Computed values

With r2SCAN, we obtain for CaPt2AuO6 (No. 65) a mass per unit volume of 9.75 g cm⁻³, an energy above the lowest-energy combination of other phases of 58 meV/atom, a cohesive energy per atom of 4.48 eV/atom and a density of states at the Fermi energy of 0.23 per eV per atom.

Calculations on BaNb2O6 (P4/mmm) with r2SCAN yield a mass per unit volume of 5.45 g cm⁻³ and a cohesive energy per atom of 6.60 eV/atom. Measurements on BaNb2O6 (orthorhombic) find a density of 5.44 g/cm³ (298 K).